Computed values

At the DFT (PBEsol) level, a substitutional Al impurity at the Ti site in A15 Ti₃Ir (1 in 24) shows a N(E) within ~0.4 eV of EF of 1.248 states/eV per atom.

According to hybrid DFT (HSE06), a substitutional Co impurity at the Al site (site 5 of 7) in WAl₄ (space group P1) (1 in 24) has a N(E) within ~0.4 eV of EF of 0.227 states/eV per atom.